At the DFT-r2SCAN level, the (100) surface of rock-salt LaSb [Fm-3m] shows an E_vac − E_F of 3.88 eV.
At the r²SCAN+rVV10 level, the (01-12) surface of Sc4Au3Al [R-3m] shows an E_vac − E_F of 3.38 eV.